Computed values

When a Cl atom (in CH3AlCl; bonded to Al, and to Zr of the surface) of the adsorbed product of the step O-H* + AlMe2Cl → O-AlMeCl* + CH4 on hydroxylated monoclinic ZrO2(-111) surface (4.5 bridging OH/nm²) (adsorbate coverage of 0.75 per nm²) is calculated with r²SCAN+rVV10 (remark: the product may have lower forms), the bond length Cl-Al is 2.23 Å, the bond length Cl-Zr (to the surface) is 2.79 Å and the height above the adsorbate-free surface's top heavy atom is 1.4 Å.
We ran r²SCAN+rVV10 on a Cl atom (bonded to Al; one of 3 alike) of intact adsorbed AlCl3 on (100) surface of Si0.5Ge0.5 with each dimer capped by OH at silicon and H at germanium, the groups alternating sides along the row (adsorbate coverage of 0.82 per nm²) (remark: one random arrangement of the alloy) and found that its bond length Cl-Al is 2.12 Å and its height above the adsorbate-free surface's top heavy atom is 1.5 Å.
When a Cl atom (bonded to Al of the surface) of reacted HfCl4 (split into Cl3Hf (on F) and Cl (on Al)) on fluorinated α-Al2O3(1-102) with 8.2 terminal and 8.2 bridging F per nm² (adsorbate coverage of 0.82 per nm²) is calculated with r²SCAN+rVV10 (remark: the surface is metastable, as it has a lower form; other products may be lower), the bond length Cl-Al (to the surface) is 2.04 Å and the height above the adsorbate-free surface's top heavy atom is 2.0 Å.
We ran r²SCAN+rVV10 on a Cl atom (bonded to Al, and to Hf of the surface; one of 2 alike) of intact adsorbed AlCl3 on fluorinated monoclinic HfO2(001), with 7.6 bridging F per nm² (coverage 0.95 per nm²) (remark: one of several forms of this termination; the surface is metastable, as it has a lower form) and found that its bond length Cl-Al is 2.19 Å, its bond length Cl-Hf (to the surface) is 2.97 Å and its height above the adsorbate-free surface's top heavy atom is 1.6 Å.